DFT results

the potassium actinium bismuth sulfide K2AcBiS4 (P2/m, no. 10) was studied in r²SCAN shifted to the HSE06 gap with spin–orbit coupling, where its refractive index at long wavelengths equals 2.45, its electronic permittivity equals 6.01, its refractive index at 589 nm equals 2.74, its birefringence at long wavelengths equals 0.217, its birefringence at 589 nm equals 0.352 and its onset of direct absorption at 1 per μm equals 2.45 eV. Within r²SCAN shifted to the HSE06 gap, Hf2Ir2BiSb (Pm) is found to have a refractive index at long wavelengths of 3.94, an electronic permittivity of 15.5, a refractive index at 589 nm of 4.36, a birefringence at long wavelengths of 0.008, a birefringence at 589 nm of 0.076 and an onset of direct absorption at 1 per μm of 0.86 eV.